Simulation summary

[PBEsol] Fe5Pt5Pd2, (100) film, about 12 Å thick (on the ordered crystal's own axes): work function = 4.87 eV
[HSE06] CaRhPtGa2 [P4/nmm], (100) surface, 8.5 Å film: work function = 4.01 eV
[HSE06] palladium zinc silicide (Pd₅Zn₂Si) [Pbam], (100) slab, 8.1 Å thick film: work function = 4.43 eV
[HSE06] manganese hafnium antimonide (MnHfSb₂) [P3̄m1], (101̄0) slab, 6.9 Å thick film: work function = 4.73 eV